Computed values

a Pca2_1 Hf₀.₅Zr₀.₅O₂(001) ferroelectric capacitor with RuAl(110) top and bottom electrodes in short circuit (8 cation planes thick, ordered alloy, CsCl-type RuAl strained to fit the film, abrupt single-domain model, polarization counted from cubic fluorite, at the interface that the polarization points away from) was studied in r2SCAN+rVV10 (remark: not checked against measurements), where its surface density of contacts between the film's Zr and the electrode's Ru equals 6.3 per nm², its length of the shortest contact between zirconium in the film and ruthenium in the electrode equals 2.71 Å, its avg. contact length, film Zr to electrode Ru equals 3.26 Å, its surface density of contacts between the film's Hf and the electrode's Ru equals 6.3 per nm², its length of the shortest contact between hafnium in the film and ruthenium in the electrode equals 2.76 Å and its avg. contact length, film Hf to electrode Ru equals 3.32 Å.